DFT-PBE gives a (100)-oriented surface of V2Al5 (space group P4/mbm) (4.5 Å thin film) (remark: doubtful: it includes the strain energy of another functional's geometry) a surface energy σ of 2.1 J m⁻². DFT (LDA) gives a (010)-oriented surface of Cd2HgSTe2 (space group Imm2) (4.5 Å thin film) (remark: doubtful: it includes the strain energy of another functional's geometry) a surface energy σ of 0.3 J m⁻².